First-principles data

* TiPb2S6 in P-3m1, N substituting for S (site 1 of 3), 16.7% N: GGA-PBEsol (remark: doubtful: the moment doesn't fit the electron count, so bands are partly filled on this k-mesh) total magnetic moment per cell 0.891 Bohr magnetons, maximum atom-resolved spin moment 0.446 Bohr magnetons
* Ga2In2P3As in Pmm2, neutral As-site vacancy, supercell of 32 atoms: GGA-PBE (remark: doubtful: the moment doesn't fit the electron count, so bands are partly filled on this k-mesh) total magnetic moment per cell 0.831 Bohr magnetons, maximum atom-resolved spin moment 0.066 Bohr magnetons
* Ti2CaBaO6 in Amm2, N replacing O (3-fold site), 1 out of 18: GGA-PBEsol total magnetic moment per cell 1 Bohr magnetons, maximum atom-resolved spin moment 0.465 Bohr magnetons
* InSc2N3 in P-3m1, Sn replacing In, 1 out of 6: GGA-PBE (remark: doubtful: the moment doesn't fit the electron count, so bands are partly filled on this k-mesh) total magnetic moment per cell 0.620 Bohr magnetons, maximum atom-resolved spin moment 0.049 Bohr magnetons
* In2CuAgTe4 in I-4, Pb replacing In (site 1 of 2), 1 out of 8: GGA-PBE (remark: doubtful) total magnetic moment per cell 0.493 Bohr magnetons, maximum atom-resolved spin moment 0.037 Bohr magnetons
* scheelite-type YAsO4 in I41/a, Ca substituting for Y, 1 in 4: r²SCAN total magnetic moment per cell 1 Bohr magnetons, maximum atom-resolved spin moment 0.082 Bohr magnetons
* LuY2LaO6 in P3m1, Mg replacing Lu, 1 out of 4: LDA total magnetic moment per cell 0.972 Bohr magnetons, maximum atom-resolved spin moment 0.129 Bohr magnetons
* NaBH8O7 in P-1, neutral H-site vacancy (site 2 of 8), supercell of 34 atoms: PBE+D3(BJ) total magnetic moment per cell 1.001 Bohr magnetons, maximum atom-resolved spin moment 0.455 Bohr magnetons
* AlGa3S6 in Cm, neutral Ga-site vacancy (site 3 of 3), supercell of 30 atoms: PBEsol+D3(BJ) total magnetic moment per cell 0.990 Bohr magnetons, maximum atom-resolved spin moment 0.330 Bohr magnetons
* Cd2SeTe in R3m, Sb replacing Se, 1 out of 7: r²SCAN total magnetic moment per cell 1 Bohr magnetons, maximum atom-resolved spin moment 0.229 Bohr magnetons
* Zn2BVAs4 in I-4, Ge replacing B, 1 out of 4: GGA-PBE total magnetic moment per cell 0.925 Bohr magnetons, maximum atom-resolved spin moment 0.306 Bohr magnetons
* FeLaSr2O6 in R-3, K replacing Sr, 1 out of 6: WC total magnetic moment per cell 10 Bohr magnetons, maximum atom-resolved spin moment 2.425 Bohr magnetons